Compound  Symmetry  Case  Theory  Remark  Energy of the lowest plasmon for the best-conducting or the mean polarisation [eV]
tetragonal ZnPdCl5  I-4, #82  wavelength: 633, thickness: 10  PBE, for the best-conducting or the mean polarisation  -  2.54
hexagonal K3Na2Hg3  P63/mcm, #193  -  r2SCAN, for the best-conducting or the mean polarisation  -  3.75
TaTe4  P4/mcc  -  r2SCAN, for the best-conducting or the mean polarisation  -  0.93
cubic palladium monotelluride (PdTe)  Fm-3m, #225  wavelength: 633, thickness: 10  PBEsol, for the best-conducting or the mean polarisation  -  17.15
BaAu  Pm-3m  -  r2SCAN, for the best-conducting or the mean polarisation  -  2.77
orthorhombic Na3Au  Cmme, #67  wavelength: 633, thickness: 10  PBEsol, for the best-conducting or the mean polarisation  -  7.15
tetragonal CaNi2Si2  I4/mmm, #139  wavelength: 633, thickness: 10  PBEsol, for the best-conducting or the mean polarisation  above a zero of ε1 at 2.56 eV that is too damped to count  16.26
hexagonal MgIrB  P6222, #180  -  r2SCAN, for the best-conducting or the mean polarisation  above a zero of ε1 at 0.26 eV that is too damped to count  19.88
monoclinic tantalum triselenide (TaSe3)  P21/m, #11  -  r2SCAN, for the best-conducting or the mean polarisation  -  20.69
ThCBr  C2/m  -  r2SCAN+rVV10, for the best-conducting or the mean polarisation  -  1.50
cubic RhGaGe  F-43m, #216  wavelength: 800, thickness: 10  PBEsol, for the best-conducting or the mean polarisation  -  18.21
tetragonal Li2Sn5  P4/mbm, #127  wavelength: 633, thickness: 10  r2SCAN+rVV10, for the best-conducting or the mean polarisation  -  14.21
tetragonal Au4Zn3Al5  P-42m, #111  -  r2SCAN, for the best-conducting or the mean polarisation  -  8.91
Li2Mg4Hf9N14  P-3m1  -  r2SCAN+rVV10, for the best-conducting or the mean polarisation  -  1.91
rhombohedral ordered Ta0.5Nb0.5C  R-3m, #166  -  r2SCAN, for the best-conducting or the mean polarisation  above a zero of ε1 at 2.50 eV that is too damped to count  18.35
hexagonal BaCd3Ge2  P6/mmm, #191  -  r2SCAN, for the best-conducting or the mean polarisation  -  10.75